At the DFT-PBEsol level, RuNi<sub>3</sub>N in C2/m, monoclinic shows a theoretical band gap of 0.00 eV.
According to HSEsol, In<sub>3</sub>Ga<sub>2</sub>AlAs<sub>6</sub> in Cm, monoclinic has a theoretical band gap of 0.76 eV.
At the DFT-PBEsol level, T2-V<sub>5</sub>B<sub>2</sub>Si (biaxially strained by +2% in the (001) plane, cell otherwise fixed) shows a theoretical band gap of 0.00 eV.
At the DFT-r2SCAN level, LiHgH2 in P4/mmm (at 10 GPa) shows a theoretical band gap of 0.00 eV.
According to DFT-PBE, GdCo<sub>3</sub>B<sub>2</sub> in P6/mmm, hexagonal has a theoretical band gap of 0.00 eV.
At the DFT-r2SCAN level, CaOsO3 in I4/mcm shows a theoretical band gap of 0.00 eV.
At the HSE06+D3(BJ) level, TaSbO<sub>5</sub> in Pm, monoclinic shows a theoretical band gap of 3.02 eV.
At the DFT-r2SCAN level, Zr2CSi in Pmmn (at 3 GPa) shows a theoretical band gap of 0.00 eV.
At the rSCAN level, Lu2CoRu5B4 in Cmmm shows a theoretical band gap of 0.00 eV.
At the DFT-r2SCAN level, HfC (hafnium(IV) carbide) in R3m, rhombohedral shows a theoretical band gap of 0.89 eV.
At the WC level, Ta<sub>4</sub>WC<sub>5</sub> in R-3m, rhombohedral ((0001) in-plane biaxial strain of +1.5%) shows a theoretical band gap of 0.00 eV.
According to HSE06@PBE, YAlO<sub>3</sub> (yttrium monoaluminate) in R-3c, rhombohedral ((0001) in-plane biaxial strain of -0.5%) has a theoretical band gap of 7.07 eV.
According to HSE06@PBE, AlGa<sub>4</sub>PAs<sub>4</sub> in Cm, monoclinic has a theoretical band gap of 1.46 eV.
At the DFT-r2SCAN level, Zr<sub>2</sub>TaNbN<sub>4</sub> in Pmm2, orthorhombic ((001) in-plane biaxial strain of +2%) shows a theoretical band gap of 0.00 eV.
According to HSE06@PBE, SrMgSe<sub>2</sub> in R-3m, rhombohedral ((0001) in-plane biaxial strain of -1.5%) has a theoretical band gap of 3.21 eV.
According to optB88-vdW, Sn<sub>2</sub>TiTaO<sub>6</sub> in Pmm2, orthorhombic (biaxially strained by +2% in the (001) plane, cell otherwise fixed) has a theoretical band gap of 0.00 eV.